Calculated properties

DFT-r2SCAN predicts that Ag3InGa2 (Pmmn) has a DOS(EF) of 0.31 per eV per atom.
DFT-r2SCAN predicts that LaNiPdSbSn (P4/nmm, tetragonal) has a DOS(EF) of 0.42 per eV per atom.
DFT-r2SCAN gives Ga7La2Zn (P-4m2, tetragonal) a DOS(EF) of 0.27 per eV per atom.
DFT-r2SCAN predicts that WCo5 (P-62m) has a DOS(EF) of 0.97 per eV per atom.
DFT-r2SCAN gives MgTi2V (P4/mmm, tetragonal) a DOS(EF) of 0.63 per eV per atom.
DFT-r2SCAN gives Th2PtP2 (P63/mmc) a DOS(EF) of 0.21 per eV per atom.
DFT-r2SCAN predicts that GaNbNiRu (I-4m2, tetragonal) has a DOS(EF) of 0.19 per eV per atom.
DFT-r2SCAN gives Hf6Sb2W (P-62m, hexagonal) a DOS(EF) of 0.61 per eV per atom.
DFT-r2SCAN predicts that NbSb2SiTi4 (I4/mcm, tetragonal) has a DOS(EF) of 0.77 per eV per atom.
DFT-r2SCAN predicts that Al3La2Pd2 (C2/m, monoclinic) has a DOS(EF) of 0.64 per eV per atom.
r2SCAN+rVV10 predicts that BiSe6Sn3 (P2_1/m, monoclinic) has a DOS(EF) of 0.23 per eV per atom.
DFT-r2SCAN gives La3Mg (I4/mmm, tetragonal) a DOS(EF) of 1.13 per eV per atom.